Simulation summary

Compound, Space group, Theory, Calculated E_gap [eV]
hexagonal Cr₃TaSe₈, "P6₃/mmc, #194", r2SCAN meta-GGA, 0.20